Calculated properties

When VZnNaO₄ (No. 82) is calculated with r²SCAN shifted to the HSE06 gap, the long-wavelength limit of the optical refractive index n_∞ is 1.79, the electronic dielectric constant is 3.22, the 589 nm refractive index is 1.84, the long-wavelength Δn is 0.006, the birefringence value (Δn) at λ = 589 nm is 0.007 and the V_d is 27.
When Sr2YPd4Ga3 (P-4m2) is calculated with r2SCAN meta-GGA, the L* (CIELAB colour) is 80, the a* is -3, the b* (CIELAB color) is 8 and the C*_ab is 9.
When PdSrO₂ (No. 63) is calculated with r2SCAN meta-GGA, the volume is 16 Å3/atom.
We ran r²SCAN+rVV10 on FeK₂Se₂ (No. 72) and found that its effective electron mass in the c direction is 1.0 m0 and its electron m* (∥ a) is 15 m0.
We ran r2SCAN meta-GGA on PtCaSi (No. 14) and found that its imaginary dielectric function ε_2 (interband only) at 3 eV is 10 and its imaginary dielectric function ε_2 (interband only) at 5 eV is 6.4.
We ran r2SCAN meta-GGA on BiNb₂Ti₄ (No. 5) and found that its Ti 3d partial density of states at the Fermi level per eV per Ti atom is 1.11, its Nb 4d partial density of states at the Fermi level per eV per Nb atom is 0.70, its Bi 6s partial density of states at the Fermi level per eV per Bi atom is 0.019 and its Bi 6p partial density of states at the Fermi level per eV per Bi atom is 0.11.
When Cr₄LaN₄ (No. 87) is calculated with r2SCAN meta-GGA, the bare Drude plasma energy is 2.59 eV, the smallest principal value of unscreened ħω_p is 0.81 eV, the ħω of the lowest plasmon is 14.10 eV, the onset of interband transitions is 0.40 eV, the percentage of solar radiation absorbed by an opaque slab is 52 % and the daylight transmittance of a 10 nm film is 31 %.
When CuIr₂Ti₃ (No. 65) is calculated with r2SCAN meta-GGA, the imaginary dielectric function ε_2 (interband only) at 3 eV is 17 and the imaginary dielectric function ε_2 (interband only) at 5 eV is 13.